DFT results

A Ga atom (bonded to 4 O; 3.51 Å from the defect) at an O vacancy (charge 0; the missing O was bonded to 2 Ga and 1 Zn; nearest metals Ga at 1.5 Å, Ga at 1.6 Å, Zn at 3.3 Å, Ga at 3.3 Å and Ga at 3.5 Å) in amorphous Ga-Zn oxide (Ga:Zn = 2:1) was studied in r2SCAN (remark: such values missed their lab check; a learned potential made the glass), where its ⁷¹Ga C_Q equals 22.9 MHz and its asymmetry parameter of the nuclear quadrupole interaction equals 0.71.
A Ga atom (bonded to 4 O at 1.82 to 1.88 Å) in amorphous indium gallium zinc oxide with an atomic ratio of In:Ga:Zn = 3:2:1 (defect-free, quenched sample 6) was studied in r2SCAN (remark: such values missed their lab check; a learned potential made the glass; the sign means little, as η is near 1), where its ⁷¹Ga C_Q equals 15.1 MHz and its asymmetry parameter of the nuclear quadrupole interaction equals 0.95.
Within HSE06 on r²SCAN geometries, a Ga atom (bonded to 5 O; 3.75 Å from the defect) at an O vacancy (charge +2; the missing O was bonded to 3 Ga; nearest metals Ga at 2.0 Å, Ga at 2.2 Å, Ga at 2.6 Å, Ga at 3.1 Å and Ga at 3.4 Å) in amorphous-phase Ga2O3 (remark: such values missed their lab check; a learned potential made the glass) is found to have a ⁷¹Ga C_Q of -20.6 MHz.
A Ga atom (bonded to 5 O; 3.42 Å from the defect) at an O vacancy holding one H (charge -1; as H on metal; the missing O was bonded to 3 Ga; nearest metals Ga at 1.7 Å, Ga at 1.8 Å, Ga at 2.2 Å, In at 3.2 Å and Ga at 3.4 Å) in amorphous InGaO_x (In/Ga = 1/5) was studied in HSE06 on r²SCAN geometries (remark: such values missed their lab check; a learned potential made the glass; metals trap two of the electrons, and in HSE06 such forms are almost never as stable as charge +1), where its ⁷¹Ga C_Q equals -19.1 MHz.
A Ga atom (bonded to 5 O at 1.87 to 2.06 Å) in amorphous InGaO_x (In/Ga = 1/2) (defect-free, quenched sample 5) was studied in HSE06 on r²SCAN geometries (remark: such values missed their lab check; a learned potential made the glass), where its ⁷¹Ga C_Q equals -11.2 MHz.
Within HSE06 on r²SCAN geometries, a Ga atom (bonded to 5 O; 2.89 Å from the defect) at interstitial H (charge +1; as a hydroxyl; nearest metals Zn at 2.2 Å, Zn at 2.4 Å, In at 2.6 Å, Zn at 2.6 Å and Ga at 2.9 Å) in amorphous indium gallium zinc oxide with an atomic ratio of In:Ga:Zn = 1:3:2 (remark: such values missed their lab check; a learned potential made the glass) is found to have a ⁷¹Ga C_Q of 33.0 MHz.
Within LAK on r²SCAN geometries, a Ga atom (bonded to 4 O; 3.64 Å from the defect) at an O vacancy (charge 0; the missing O was bonded to 4 Zn; nearest metals Zn at 1.8 Å, Zn at 1.8 Å, Zn at 1.9 Å, Zn at 3.0 Å and Ga at 3.3 Å) in amorphous GaZnO_x (Ga/Zn = 1/1) (remark: such values missed their lab check; a learned potential made the glass) is found to have a ⁷¹Ga C_Q of 17.6 MHz.
A Ga atom (with a share of the trapped electrons; neighbours O at 1.90, 1.91, 2.13 and 2.14 Å; nearest metal Ga at 2.38 Å; 4.44 Å from the defect) at interstitial H (charge -1; as a hydroxyl; nearest metals Ga at 2.3 Å, Ga at 2.4 Å, Ga at 2.6 Å, Ga at 2.7 Å and Zn at 3.1 Å) in amorphous Ga-Zn oxide (Ga:Zn = 5:1) was studied in LAK on r²SCAN geometries (remark: such values missed their lab check; a learned potential made the glass; metals trap two of the electrons), where its ⁷¹Ga C_Q equals -32.3 MHz and its asymmetry parameter of the nuclear quadrupole interaction equals 0.33.
A Ga atom (bonded to 4 O; 3.81 Å from the defect) at an O vacancy with two H 2.2 and 4.7 Å away (charge +2; as one H on metal and a hydroxyl; the missing O was bonded to 2 In, 1 Ga and 1 Zn; the metals nearest to the vacant site are Zn at 2.0 Å, Ga at 2.1 Å, In at 2.5 Å, In at 2.9 Å and Ga at 3.2 Å) in amorphous indium gallium zinc oxide with an atomic ratio of In:Ga:Zn = 1:2:1 was studied in r2SCAN (remark: such values missed their lab check; a learned potential made the glass), where its ⁷¹Ga C_Q equals 15.2 MHz and its asymmetry parameter of the nuclear quadrupole interaction equals 0.89.
Within LAK on r²SCAN geometries, a Ga atom (bonded to 5 O; 2.13 Å from the defect) at an O vacancy (charge +2; the missing O was bonded to 3 Ga; nearest metals Ga at 1.6 Å, Ga at 2.1 Å, Ga at 2.7 Å, Ga at 2.7 Å and In at 3.2 Å) in non-crystalline InGaZnO4 formed by cooling at 3 kelvin per picosecond (remark: such values missed their lab check; a learned potential made the glass; includes a lasting rearrangement of the glass) is found to have a ⁷¹Ga C_Q of -23.7 MHz.
Within HSE06 on r²SCAN geometries, a Ga atom (bonded to 4 O; 3.30 Å from the defect) at interstitial H (charge -1; as H on metal; nearest metals Ga at 1.7 Å, Ga at 1.8 Å, Ga at 2.6 Å, Zn at 2.7 Å and In at 3.1 Å) in amorphous indium gallium zinc oxide with an atomic ratio of In:Ga:Zn = 1:4:1 (remark: such values missed their lab check; a learned potential made the glass; usually not the lowest form at this charge) is found to have a ⁷¹Ga C_Q of -25.2 MHz.
Within LAK on r²SCAN geometries, a Ga atom (bonded to 5 O; 3.22 Å from the defect) at interstitial H (charge +1; as a hydroxyl; nearest metals Ga at 2.5 Å, In at 2.6 Å, Ga at 2.6 Å, Ga at 2.7 Å and In at 2.8 Å) in amorphous InGaO_x (In/Ga = 1/1) (remark: such values missed their lab check; a learned potential made the glass; includes a lasting rearrangement of the glass) is found to have a ⁷¹Ga C_Q of -17.9 MHz.
A Ga atom (bonded to 4 O; 3.32 Å from the defect) at interstitial H (charge -1; as a hydroxyl; nearest metals In at 2.4 Å, In at 2.5 Å, In at 2.5 Å, In at 2.9 Å and Ga at 3.2 Å) in amorphous InGaO_x (In/Ga = 2/1) was studied in LAK on r²SCAN geometries (remark: such values missed their lab check; a learned potential made the glass; it may ionize in a larger cell; metals trap two of the electrons, and in HSE06 such forms are almost never as stable as charge +1; includes a lasting rearrangement of the glass), where its ⁷¹Ga C_Q equals 20.7 MHz.
A Ga atom (bonded to 4 O at 1.84 to 1.88 Å) (the lower in coupling of 2 such) in amorphous indium gallium zinc oxide with an atomic ratio of In:Ga:Zn = 2:3:1 (defect-free, quenched sample 7) was studied in HSE06 on r²SCAN geometries (remark: such values missed their lab check; a learned potential made the glass), where its ⁷¹Ga C_Q equals -16.3 MHz.
Within HSE06 on r²SCAN geometries, a Ga atom (bonded to 4 O; 2.93 Å from the defect) at interstitial H (charge -1; as H on metal; nearest metals Ga at 1.6 Å, Ga at 2.0 Å, Ga at 2.9 Å, In at 3.0 Å and Zn at 3.3 Å) in amorphous indium gallium zinc oxide with an atomic ratio of In:Ga:Zn = 1:3:6 (remark: such values missed their lab check; a learned potential made the glass; usually not the lowest form at this charge) is found to have a ⁷¹Ga C_Q of -6.8 MHz.
A Ga atom (bonded to 4 O at 1.79 to 1.90 Å) in amorphous GaZnO_x (Ga/Zn = 1/5) (defect-free, quenched sample 4) was studied in r2SCAN (remark: such values missed their lab check; a learned potential made the glass), where its ⁷¹Ga C_Q equals -19.6 MHz and its asymmetry parameter of the nuclear quadrupole interaction equals 0.19.